Simulation summary

Formula & System & Functional & Remark & Thermochemical threshold at 0 K [eV] \\
\hline
the gas-phase dissociative ionization e⁻ + GaMe2(OSiH3) → GaMe2⁺ + SiH3O + 2 e⁻ & - & PBE0-D3(BJ)//ωB97X-D3(BJ) & not checked against measurements & 10.64 \\
gas-phase ion-pair formation e⁻ + Sb(OMe) → Sb⁻ + OCH3⁺ (rearranged) + e⁻ & - & r²SCAN-D4//ωB97X-D3(BJ) & not checked against measurements & 8.75 \\
gas-phase ion-pair formation e⁻ + BBr3(thf) → BBr3⁻ + THF⁺ + e⁻ & thf: tetrahydrofuran & r²SCAN-D4//ωB97X-D3(BJ) & not checked against measurements & 8.64 \\
the gas-phase dissociative electron attachment e⁻ + NiCl(NH2) → Ni(NH2) + Cl⁻ & - & CCSD(T)//ωB97X-D3(BJ) & not checked against measurements; spin-contaminated & 0.68 \\
Cr(O)H$_2$ + O⁻ channel of DEA to gaseous CrO$_2$H$_2$ & - & B2GP-PLYP-D3(BJ)//ωB97X-D3(BJ) & not checked against measurements; the double hybrid and the other functionals disagree; spin-contaminated & 4.80 \\
electron-induced loss of a singly charged hydrogen cation from gas-phase PHCl$_2$ leaving neutral PCl$_2$ and 2 free electrons & - & ωB97M-V//ωB97X-D3(BJ) & not checked against measurements & 16.51 \\
gas-phase dissociative ionization e⁻ + Ni(OH)(acac) → Ni(OH)⁺ + acac + 2 e⁻ & acac: acetylacetonato & B2GP-PLYP-D3(BJ)//ωB97X-D3(BJ) & not checked against measurements & 12.76 \\
gas-phase dissociative electron attachment e⁻ + ZnCl2(SMe2) → ZnCl2⁻ + Me2S & - & PBE0-D3(BJ)//ωB97X-D3(BJ) & not checked against measurements & -0.32 \\
the gas-phase ion-pair formation e⁻ + BiMe → Bi⁺ + CH3⁻ + e⁻ & - & PBE0-D3(BJ)//ωB97X-D3(BJ) & not checked against measurements; an atom's spin-orbit lowering may be too small & 9.24 \\
gas-phase negative ion formation via e⁻ + SiF$_2$(OH)$_2$ → SiF(OH)$_2$⁻ + F & - & PBE0-D3(BJ)//ωB97X-D3(BJ) & not checked against measurements & 5.25 \\
reaction Ru(CO)$_2$(PH$_3$)(g) + e⁻ → Ru(CO)$_2$⁻(g) + PH$_3$(g) & - & PBE0-D3(BJ)//ωB97X-D3(BJ) & not checked against measurements & 0.09 \\
gas-phase negative ion formation via e⁻ + SnHCl → SnCl⁻ + H & - & B2GP-PLYP-D3(BJ)//ωB97X-D3(BJ) & not checked against measurements & 1.12 \\
the gas-phase dissociative electron attachment e⁻ + ZnH(OtBu) → ZnH + OtBu⁻ & - & r²SCAN-D4//ωB97X-D3(BJ) & not checked against measurements & 1.94 \\
gas-phase dissociative electron attachment e⁻ + ScCl2(OMe) → ScCl(OMe)⁻ + Cl & - & B2GP-PLYP-D3(BJ)//ωB97X-D3(BJ) & not checked against measurements & 4.29 \\
gas-phase ion-pair formation e⁻ + ZnEt(NH2) → Zn(NH2)⁻ + C2H5⁺ + e⁻ & - & CCSD(T)//ωB97X-D3(BJ) & not checked against measurements & 9.98 \\
gas-phase negative ion formation via e⁻ + BFBr$_2$ → BFBr⁻ + Br & - & PBE0-D3(BJ)//ωB97X-D3(BJ) & not checked against measurements & 2.83 \\